First-principles data

Q: What does r2SCAN meta-GGA give for ThFeAsN (P4/nmm)?
A: The ΔH$_{f}$ is -1.3 eV/atom.

Task: estimate the r2SCAN meta-GGA result for Bi3O3S (R-3).
Answer: ΔH$_{f}$ -0.9 eV/atom

Task: estimate the r2SCAN meta-GGA result for Cd$_{2}$PCl$_{2}$ (P2$_{1}$/c).
Answer: ΔH$_{f}$ -0.9 eV/atom

Q: What does r2SCAN+rVV10 give for SrCaTeSe (R3m)?
A: The ΔH$_{f}$ is -2.1 eV/atom.

Q: What does r2SCAN meta-GGA give for CuInSeS (Cc)?
A: The ΔH$_{f}$ is -0.6 eV/atom.

Q: What does r2SCAN meta-GGA give for GaGeO3 (P-31m)?
A: The ΔH$_{f}$ is -1.8 eV/atom.

Task: estimate the r2SCAN+rVV10 result for ordered Cd$_{0.8}$Zn$_{0.2}$Te (R3m).
Answer: ΔH$_{f}$ -0.5 eV/atom

Task: estimate the r2SCAN meta-GGA result for YbPdCu$_{4}$ intermetallic (F-43m).
Answer: ΔH$_{f}$ -0.3 eV/atom

Task: estimate the r2SCAN+rVV10 result for TeSeO (P2$_{1}$/m).
Answer: ΔH$_{f}$ -0.5 eV/atom

Q: What does r2SCAN meta-GGA give for EuFe2As2 (I4/mmm)?
A: The ΔH$_{f}$ is -0.6 eV/atom.

Task: estimate the r2SCAN meta-GGA result for LaFe2P2 (I4/mmm).
Answer: ΔH$_{f}$ -0.9 eV/atom

Task: estimate the r2SCAN+U result for TiVF6 (Fm-3m).
Answer: ΔH$_{f}$ -3.4 eV/atom